Calculated properties

free-standing (010) slab of polar orthorhombic (Pca21) HfO2 with 6 cation layers, polar axis c, at +1.5% biaxial strain, bare by r2SCAN+rVV10 (remark: not checked against measurements) → bulk energy change from the unstrained monoclinic (P21/c) phase to the parent crystal at the slab's strain 64.2 meV per cation
unsupported 6-cation-layer Hf0.5Zr0.5O2 (001) slab cleaved from the tetragonal P42/nmc phase, indexed on a 3.6 × 3.6 × 5.2 Å cell, Hf and Zr in alternate planes, at +3% biaxial strain, bare, held to its symmetry by r2SCAN on r2SCAN+rVV10 geometries (remark: not checked against measurements) → bulk energy change from the unstrained monoclinic (P21/c) phase to the parent crystal at the slab's strain 207.1 meV per cation
free-standing (001) slab of polar orthorhombic (Pca21) ZrO2 with 6 cation layers, polar axis c, at +3% biaxial strain, with 1 × (OH⁻ added on the positive face and H⁺ added on the negative face) per 28 Å² cell by LDA on r2SCAN+rVV10 geometries (remark: not checked against measurements) → bulk energy change from the unstrained monoclinic (P21/c) phase to the parent crystal at the slab's strain 167.6 meV per cation